{"formula": "alpha-alumina", "case": "pair made of an Y atom occupying an Al lattice site and a La atom occupying an Al lattice site, charge -1, spin 1/2, about C1 symmetry, nucleus: O with 3 Al at 1.80 to 2.00 Å and 1 La at 2.43 Å, 3.09 Å from the atom with the most spin", "xc": "HSE06", "spin-up minus spin-down p occupation in the atom's PAW sphere [electrons]": 0.014}
{"formula": "monoclinic hafnium oxide", "sg": "P2₁/c, #14", "case": "pair made of a S atom occupying an O lattice site and an In atom occupying a Hf lattice site, charge 0, spin 1/2, on the O site with 3 Hf at a mean 2.08 Å, about C1 symmetry, nucleus: O with 2 Hf at 2.06 to 2.07 Å, 1 In at 2.34 Å and 1 S at 2.36 Å, 2.36 Å from the atom with the most spin", "xc": "HSE06", "remark": "this charge is never the stable one", "spin-up minus spin-down p occupation in the atom's PAW sphere [electrons]": 0.313}
{"formula": "2H-aluminum nitride", "case": "pair made of a Be atom occupying an Al lattice site and a Be atom occupying an Al lattice site, charge -1, spin 1/2, about Cs symmetry, nucleus: N with 4 Al at 1.88 to 1.91 Å, 2.89 Å from the atom with the most spin, mean of 2 alike", "xc": "HSE06", "spin-up minus spin-down p occupation in the atom's PAW sphere [electrons]": 0.023}